- diamond cubic Si [Fd-3m], Rh on Si's site, neutral, 1 unpaired electron, 1e20 defects/cm³: HSE06 (partly with r2SCAN force constants) + T-matrix and Boltzmann transport (remark: the same calculation in r2SCAN missed its lab check; leaves out scattering by the defect's spin or reorientation; rough, as its electronic state depends on the k-points) lattice thermal conductivity at 200 K 50.6 W/(m K), lattice thermal conductivity at 400 K 36.4 W/(m K), lattice thermal conductivity at 600 K 28.5 W/(m K)
- indium gallium zinc oxide [R3m, no. 160], B_O center, B_O in an ordered model, O site with 3 Ga / 1 Zn nearest neighbours, defect charge +3, B displaced from the lattice site, interstitial-plus-vacancy-like, phonon–free-carrier scattering omitted, 1×10²⁰ cm⁻³, averaged over crystal directions: r2SCAN + T-matrix and Boltzmann transport (remark: this method missed its lab check on dopants that give free carriers; the defect's scattering is probably a little low; the real, disordered material conducts heat much less well; its structure depends on the supercell's size) lattice thermal conductivity at 200 K 20.1 W/(m K), lattice thermal conductivity at 400 K 10.8 W/(m K), lattice thermal conductivity at 600 K 7.60 W/(m K)
- MgO [Fm-3m], Re on Mg's site, charge +2, 3 unpaired electrons, no free-carrier scattering, 1e20 defects/cm³: PBEsol (partly with r2SCAN force constants) + T-matrix and Boltzmann transport (remark: the same calculation in r2SCAN missed its lab check on dopants that give free carriers; the defect's scattering is probably a little low; leaves out scattering by the defect's spin or reorientation) lattice thermal conductivity at 200 K 47.3 W/(m K), lattice thermal conductivity at 400 K 28.3 W/(m K), lattice thermal conductivity at 600 K 19.3 W/(m K)
- β-silicon nitride, Fe_i center, charge q = 0, 2S = 2, n_def = 1×10²⁰ cm⁻³, direction-averaged: r2SCAN + T-matrix and Boltzmann transport (remark: this method missed its lab check; leaves out scattering by the defect's spin or reorientation; may not be converged in the phonon mesh; this method makes the pure crystal's conductivity far too high; rough, as an atom is too loosely held to be harmonic) lattice thermal conductivity at 200 K 179 W/(m K), lattice thermal conductivity at 400 K 93.3 W/(m K), lattice thermal conductivity at 600 K 62.3 W/(m K)
- zinc-blende InAs [F-43m], W on In's site, charge +1, 2 unpaired electrons, no free-carrier scattering, 1e20 defects/cm³: PBEsol (partly with r2SCAN force constants) + T-matrix and Boltzmann transport (remark: the same calculation in r2SCAN missed its lab check on dopants that give free carriers; the defect's scattering is probably a little low; leaves out scattering by the defect's spin or reorientation; the host's gap nearly or wholly closes in this functional) lattice thermal conductivity at 200 K 20.6 W/(m K), lattice thermal conductivity at 400 K 10.6 W/(m K), lattice thermal conductivity at 600 K 6.89 W/(m K)